Calculated properties

Li4OCl2 (space group I4/mmm) by r2SCAN meta-GGA → bulk modulus 44 GPa
BiNb3O10 (space group P-1) by r2SCAN meta-GGA → density 6.20 g/cm³, energy above competing phases 92 meV/atom, cohesive energy 5.91 eV/atom